Relaxed structures from a DFT study of an ordered monolayer of the thiol C10H5F17S (R-SH → RS* + H*, R = 1H,1H,2H,2H-perfluorodecyl, H* on a surface anion) on bare hexagonal La2O3(0001)

They can include metastable forms, forms that only their symmetry keeps from distorting, and reference structures, such as a clean host or a free molecule. Many lattices were held, and may come from another functional. Learned potentials proposed many of the starting structures, and made any amorphous part.

A slab (10 C, 17 F, 5 H, 12 La, 18 O and 1 S atoms), relaxed in rev-vdW-DF2 with the first 15 atoms held:
63
Lattice="-5.893 -3.4023 0 0 -6.8046 0 0 0 42" pbc="T T F"
O -1.966 -5.671 1
O -3.93 -2.269 1
O -0.001 -2.269 1
La -3.93 -4.537 1.603
La -0.001 -4.537 1.603
La -1.965 -1.135 1.603
O -3.931 -6.804 3.106
O -0.002 -6.804 3.106
O -1.966 -3.402 3.106
La -1.969 -5.674 4.585
La -3.933 -2.271 4.585
La -0.005 -2.271 4.585
O -3.933 -4.539 5.241
O -0.004 -4.539 5.241
O -1.968 -1.137 5.241
O -5.88 -5.712 7.045
O -1.935 -5.666 7.043
O -3.982 -9.041 7.071
La -3.914 -4.535 7.734
La -0.038 -4.53 7.706
La -1.95 -1.151 7.702
O -2.27 -3.182 9.218
O -3.522 -6.612 9.405
O -5.821 -3.854 9.352
O -0.035 -4.554 10.156
La -3.862 -8.995 10.667
La -0.033 -2.3 10.792
La -1.872 -5.822 10.88
O -1.917 -1.218 11.562
O -3.863 -4.501 11.777
H -3.893 -4.496 12.754
S -5.62 -8.042 12.906
H -3.029 -1.895 13.901
F -3.143 -6.083 14.088
C -5.079 -8.384 14.625
C -3.554 -8.344 14.806
H -5.421 -9.397 14.877
C -2.93 -7.004 15.106
F -1.558 -7.172 15.201
H -5.588 -7.699 15.316
H -3.258 -2.198 15.636
F -2.132 -4.363 16.005
F -4.634 -5.746 16.229
C -3.406 -6.327 16.438
C -2.449 -5.232 17.017
F -3.551 -7.305 17.385
F -1.305 -5.828 17.453
F -3.993 -3.534 17.639
F -1.353 -2.749 18.119
C -3.077 -4.386 18.192
C -2.026 -3.549 19.004
F -3.722 -5.215 19.066
F -1.139 -4.401 19.592
F -3.755 -8.82 19.719
F -1.497 -7.405 19.722
C -2.632 -2.655 20.151
C -1.629 -1.568 20.674
F -0.408 -2.14 20.894
F -2.976 -3.477 21.187
F -3.305 -7.141 21.874
C -2.061 -7.66 21.996
F -1.193 -6.652 22.242
F -2.039 -1.709 23.04

A slab (10 C, 17 F, 5 H, 12 La, 18 O and 1 S atoms), relaxed in rev-vdW-DF2 with the first 15 atoms held:
63
Lattice="-5.893 -3.4023 0 0 -6.8046 0 0 0 42" pbc="T T F"
O -1.966 -5.671 1
O -3.93 -2.269 1
O -0.001 -2.269 1
La -3.93 -4.537 1.603
La -0.001 -4.537 1.603
La -1.965 -1.135 1.603
O -3.931 -6.804 3.106
O -0.002 -6.804 3.106
O -1.966 -3.402 3.106
La -1.969 -5.674 4.585
La -3.933 -2.271 4.585
La -0.005 -2.271 4.585
O -3.933 -4.539 5.241
O -0.004 -4.539 5.241
O -1.968 -1.137 5.241
O -3.971 -9.06 7.051
O -1.926 -5.65 7.057
O -0.008 -2.309 7.051
La -5.889 -7.934 7.703
La -1.976 -7.943 7.704
La -3.934 -4.546 7.734
O -3.572 -6.618 9.287
O -2.352 -3.211 9.333
O -0.019 -0.433 9.347
O 0 -4.527 10.147
La -1.918 -5.766 10.741
La -3.9 -9 10.778
La -0.13 -2.275 10.803
O -1.995 -7.945 11.551
O -3.931 -4.56 11.778
H -3.948 -4.598 12.755
S -0.085 -4.596 12.886
F -5.051 -5.151 14.51
C -0.322 -4.758 14.691
H -1.187 -5.42 14.859
H -1.371 -2.852 14.927
H -5.339 -8.66 15.123
C -0.596 -3.449 15.435
C -5.276 -5.955 15.625
F -4.119 -6.68 15.822
F -3.794 -3.401 16.198
H -0.975 -3.701 16.438
F -0.617 -0.766 16.56
C -5.457 -4.997 16.849
C -4.231 -4.123 17.278
F -3.227 -4.959 17.672
F -5.79 -5.77 17.933
F -5.469 -9.018 18.001
F -2.844 -8.349 17.965
C -4.547 -3.117 18.452
C -3.31 -2.314 18.99
F -2.336 -3.193 19.37
F -5.08 -3.819 19.492
F -1.998 -6.528 19.653
F -4.663 -7.365 19.91
C -3.625 -8.194 20.226
C -2.417 -7.309 20.691
F -1.397 -1.322 21.081
F -3.994 -8.983 21.276
F -3.672 -5.442 21.549
C -2.722 -6.342 21.883
F -1.583 -5.673 22.182
F -3.123 -7.023 22.977

A slab (10 C, 17 F, 5 H, 12 La, 18 O and 1 S atoms), relaxed in rev-vdW-DF2 with the first 15 atoms held:
63
Lattice="-5.893 -3.4023 0 0 -6.8046 0 0 0 42" pbc="T T F"
O -1.966 -5.671 1
O -3.93 -2.269 1
O -0.001 -2.269 1
La -3.93 -4.537 1.603
La -0.001 -4.537 1.603
La -1.965 -1.135 1.603
O -3.931 -6.804 3.106
O -0.002 -6.804 3.106
O -1.966 -3.402 3.106
La -1.969 -5.674 4.585
La -3.933 -2.271 4.585
La -0.005 -2.271 4.585
O -3.933 -4.539 5.241
O -0.004 -4.539 5.241
O -1.968 -1.137 5.241
O -5.888 -5.705 7.043
O -1.926 -5.665 7.048
O -3.984 -9.054 7.07
La -3.915 -4.549 7.702
La -0.023 -4.517 7.705
La -1.966 -1.153 7.733
O -2.314 -3.249 9.242
O -3.518 -6.648 9.34
O -5.87 -3.851 9.394
O -0.004 -4.508 10.152
La -3.97 -2.371 10.686
La -1.97 -5.623 10.781
La -5.74 -5.682 10.861
O -3.862 -4.546 11.562
O -1.964 -1.196 11.787
H -1.989 -1.173 12.764
S -5.742 -8.13 12.879
H -4.392 -3.517 13.95
F -0.102 -1.8 14.285
C -5.327 -8.467 14.63
F -1.438 -6.929 14.849
C -4.922 -3.128 14.838
H -4.478 -7.823 14.909
C -0.188 -0.681 15.101
H -0.278 -4.79 15.278
H -4.226 -3.21 15.686
F -1.828 -2.871 16.053
C -0.202 -1.185 16.572
F -4.972 -5.361 16.746
C -1.44 -2.012 17.045
F -2.472 -7.954 17.293
F -0.117 -0.087 17.388
F -0.519 -4.014 17.963
F -3.423 -3.554 18.278
C -1.145 -2.859 18.34
C -2.431 -3.222 19.154
F -0.315 -2.151 19.159
F -2.321 -5.588 19.436
F -2.813 -2.12 19.862
C -2.235 -4.423 20.145
F -0.994 -4.344 20.709
F -4.519 -4.086 20.802
F -4.11 -6.705 21.175
C -3.298 -4.447 21.298
C -3.463 -5.843 21.985
F -2.251 -6.357 22.303
F -2.926 -3.549 22.253
F -4.184 -5.693 23.118
